bare (110)-oriented tungsten surface, surface W atom (bonded to H and 10 W, and to C of the adsorbate; level with the adsorbate-free surface's top heavy atom) beside intact adsorbed butanal, coverage 0.88 per nm² by r2SCAN ΔSCF on r2SCAN+rVV10 geometries (remark: its lab check passed, but had no case like this) => core-level W 4f7/2 binding energy (from the Fermi level, calibrated to one measured line) 31.22 eV, core-level W 4f7/2 binding-energy shift (relative to the substrate's own line) -0.17 eV, initial-state part of the W 4f7/2 shift (relative to the substrate's own line) -0.02 eV, final-state (screening) part of the W 4f7/2 shift (relative to the substrate's own line) -0.15 eV